First-principles data

self-trapped holes (a peroxide at charge +2) in amorphous In-Ga oxide (In:Ga = 1:1), on atoms within a few Å of an O site at the top of the valence band, originally bonded to Ga at 1.88 Å, In at 2.06 Å, In at 2.08 Å, Fermi level at the conduction band minimum, against the perfect film
functional: DD-PBE0
remark: a learned potential made the glass; not checked against measurements, and a related check on crystals missed; one site in one model
energy required to form the defect in charge state +2: 4.21 eV

atomic N adsorbate on the Al<sub>3</sub>Ti(110) surface with Al termination
functional: r2SCAN+rVV10//rev-vdW-DF2
remark: the same calculation in rev-vdW-DF2 missed its lab check
ΔE<sub>form</sub> (ref. NH<sub>3</sub>(g) and H<sub>2</sub>(g)): -0.40 eV

CH3C(CH)NC(CH3)N adsorbed on Al/Ni-terminated NiAl(110)
functional: RPBE//rev-vdW-DF2
remark: the same calculation in rev-vdW-DF2 missed its lab check
ΔE<sub>form</sub> with CH<sub>4</sub>, NH<sub>3</sub> and H<sub>2</sub> gases as the energy reference: 7.53 eV

atomic N adsorbed on Cu(111)
functional: rev-vdW-DF2
remark: this method missed its lab check
ΔE<sub>form</sub> (ref. NH<sub>3</sub>(g) and H<sub>2</sub>(g)): 2.13 eV

interstitial F in a non-crystalline In-Ga-Zn mixed oxide (In:Ga:Zn = 1:3:6 by moles of metal), fluoride site in the -1 state, F–cation distances 2.11 Å (In), 2.16 Å (Zn), 2.26 Å (Zn), E<sub>F</sub> at the CB edge, vs. ½F<sub>2</sub>
functional: hybrid DFT (HSE06)
remark: a learned potential made the glass; not checked against measurements; one site in one model
energy required to form the defect in charge state -1: -3.27 eV

CH<sub>3</sub>C(CH<sub>2</sub>)N(ads) on Mo(110)
functional: r2SCAN+rVV10//rev-vdW-DF2
remark: the same calculation in rev-vdW-DF2 missed its lab check
ΔE<sub>form</sub> with CH<sub>4</sub>, NH<sub>3</sub> and H<sub>2</sub> gases as the energy reference: 0.96 eV

PO adspecies on the Si termination of TaSi<sub>2</sub>(10-12)
functional: r2SCAN+rVV10//rev-vdW-DF2
remark: the same calculation in rev-vdW-DF2 missed its lab check; some starts fell apart, so it may be short-lived
ΔE<sub>form</sub> with H<sub>2</sub>O, PH<sub>3</sub> and H<sub>2</sub> gases as the energy reference: -1.17 eV

Ru(C2H4)F4 adsorbed on Al-terminated RuAl(100)
functional: optB88-vdW//rev-vdW-DF2
remark: the same calculation in rev-vdW-DF2 missed its lab check
formation energy (reference phases: Ru(s), CH<sub>4</sub>(g), HF(g), H<sub>2</sub>(g)): -3.80 eV

interstitial O in a non-crystalline In-Ga-Zn mixed oxide (In:Ga:Zn = 2:1:1 by moles of metal), at a site where it rests at charge 0 as a peroxide ion, with O bonded to In at 2.25 Å, In at 2.30 Å, In at 2.63 Å, and O bonded to In at 2.18 Å, In at 2.29 Å, In at 2.30 Å, Fermi level at the conduction band minimum, against ½O2
functional: HISS
remark: a learned potential made the glass; not checked against measurements, and a related check on crystals missed; one site in one model; includes a lasting rearrangement of the glass
energy required to form the defect in charge state 0: 1.07 eV
energy required to form the defect in charge state -2: -1.90 eV

near-interfacial V_O in an amorphous Al<sub>2</sub>O<sub>3</sub>/In<sub>3</sub>GaZn<sub>2</sub>O<sub>8</sub> bilayer, both layers amorphous, mixed Ga/In/Zn coordination (1/2/1), 3.9 Å inside a-In<sub>3</sub>GaZn<sub>2</sub>O<sub>8</sub> from interface 1, E<sub>F</sub> at the top of the a-In<sub>3</sub>GaZn<sub>2</sub>O<sub>8</sub> valence band, μ set by molecular O<sub>2</sub>
functional: HISS
remark: one site in one model; not converged with the cell's size; not checked against measurements
formation energy of the 0 charge state: 3.63 eV

surface-bound SiH on silicon-terminated tetragonal MoSi<sub>2</sub>(112)
functional: rev-vdW-DF2
remark: this method missed its lab check; the surface itself rearranges
ΔE<sub>form</sub> (ref. SiH<sub>4</sub>(g) and H<sub>2</sub>(g)): -0.31 eV

SiOH/RuSi(110) (CsCl-type, Ru/Si-terminated)
functional: RPBE//rev-vdW-DF2
remark: the same calculation in rev-vdW-DF2 missed its lab check
ΔE<sub>form</sub> with H<sub>2</sub>O, SiH<sub>4</sub> and H<sub>2</sub> gases as the energy reference: -1.02 eV

an O vacancy near the interface of amorphous Al2O3 on amorphous InGaZn4O7, 3.9 Å into the amorphous Al2O3 from interface 2, at a site bonded to 4 Al, Fermi level at the VBM of amorphous InGaZn4O7, against O2 molecules
functional: DFT (r2SCAN)
remark: one site in one model; a nearby site is lower; a lower state of another sort isn't counted; a lower structure may be missing; not checked against measurements
formation energy of the +2 charge state: 0.66 eV

an O vacancy near the interface of amorphous Al2O3 on amorphous InGa3Zn2O8, 0.4 Å into the amorphous Al2O3 from interface 2, at a site bonded to 2 Al + 1 Ga + 1 In, Fermi level at the VBM of amorphous InGa3Zn2O8, against O2 molecules
functional: hybrid DFT (HSE06)
remark: one site in one model; a nearby site is lower; a lower state of another sort isn't counted; not checked against measurements
formation energy of the 0 charge state: 5.41 eV

O-site N dopant in amorphous InGaZnO (In/Ga/Zn = 1/4/1), mean across sites, E<sub>F</sub> at CBM, reservoirs ½N<sub>2</sub> and ½O<sub>2</sub>
functional: hybrid DFT (HSE06)
remark: a learned potential made the glass; not checked against measurements, and a related check on crystals missed
energy required to form the defect in charge state +1: 5.72 eV
energy required to form the defect in charge state -1: 3.57 eV

Ti(C2H5)CpCl2 adsorbed on Al-terminated γ-TiAl(110)
functional: optB88-vdW//rev-vdW-DF2
remark: the same calculation in rev-vdW-DF2 missed its lab check
formation energy (reference phases: Ti(s), CH<sub>4</sub>(g), HCl(g), H<sub>2</sub>(g)): 2.28 eV